Crystal & Case & Functional & Remark & q(E_F = E_VBM), a-InGa3Zn2O8 [e] & Stable charge state at the CBM of amorphous InGa3Zn2O8 [e] \\
\hline
C on O's site with added H near the interface of amorphous Al2O3 on amorphous InGa3Zn2O8 & 1.8 Å into the amorphous InGa3Zn2O8 from interface 1 & TASK & one site in one model; shallow levels aren't counted; the passivant doesn't stay bonded at the defect; includes a wider rearrangement of the stack & 7 & -1 \\
N on O's site near the interface of amorphous HfO2 on amorphous InGa3Zn2O8 & 2.3 Å into the amorphous InGa3Zn2O8 from interface 1 & DFT-r2SCAN & one site in one model; shallow levels aren't counted; includes a wider rearrangement of the stack; a more oxidized form may be more stable; its depth differs with its charge & 5 & -1 \\